cubic TaC (tantalum carbide) in Fm-3m, #225, self-supporting film (orientation (111), thickness 2.97 nm), 23 atomic layers, Ta-terminated on both sides, T = 300 K, transport along [1-21] by RPBE on rescaled r²SCAN geometries (remark: not checked against measurements) → ballistic electrical conductance per unit width with a rigid -0.2 eV shift of the Fermi level 23.1 G₀/nm, ballistic electrical conductance per unit width with a rigid -0.1 eV shift of the Fermi level 22.3 G₀/nm, ballistic electrical conductance per unit width with a rigid +0.1 eV shift of the Fermi level 20.1 G₀/nm, ballistic electrical conductance per unit width with a rigid +0.2 eV shift of the Fermi level 23.2 G₀/nm
Ta2N in P-3m1, free-standing 2.45 nm thick (0001) film, 15 atomic layers, both faces Ta-terminated and cut 1.26 Å above the next N layer, 300 K, current along [1-100] by PBEsol on rescaled r²SCAN geometries (remark: not checked against measurements) → ballistic electrical conductance per unit width with a rigid -0.2 eV shift of the Fermi level 20.9 G₀/nm, ballistic electrical conductance per unit width with a rigid -0.1 eV shift of the Fermi level 19.5 G₀/nm, ballistic electrical conductance per unit width with a rigid +0.1 eV shift of the Fermi level 17.1 G₀/nm, ballistic electrical conductance per unit width with a rigid +0.2 eV shift of the Fermi level 17.1 G₀/nm
cubic AuAl2 (purple plague) in Fm-3m, #225, self-supporting film (orientation (110), thickness 0.42 nm), 2-atomic-layer film with current flowing along [001] at 300 K by PBEsol + non-self-consistent spin-orbit coupling on rescaled r²SCAN geometries (remark: not checked against measurements) → ballistic electrical conductance per unit width with a rigid -0.2 eV shift of the Fermi level 3.89 G₀/nm, ballistic electrical conductance per unit width with a rigid -0.1 eV shift of the Fermi level 3.49 G₀/nm, ballistic electrical conductance per unit width with a rigid +0.1 eV shift of the Fermi level 3.46 G₀/nm, ballistic electrical conductance per unit width with a rigid +0.2 eV shift of the Fermi level 3.91 G₀/nm
orthorhombic TiSi2 (titanium disilicide) in Fddd, #70, self-supporting film (orientation (010), thickness 3.09 nm), cell axes a, b, c in order of increasing length, atomic layers: 45, termination: Si on both faces, unrelaxed outermost Si–Ti interlayer spacing: 0.72 Å, temperature: 300 K, transport direction: [10-1] by RPBE on rescaled r²SCAN geometries (remark: not checked against measurements) → ballistic Landauer conductance per width 18.7 G₀/nm, specific ballistic conductance G_b/A 0.465 ×10¹⁵ S/m², ratio of ballistic conductance per cross-sectional area to that of the bulk 0.807, conductivity relative to bulk at the same constant relaxation time 0.617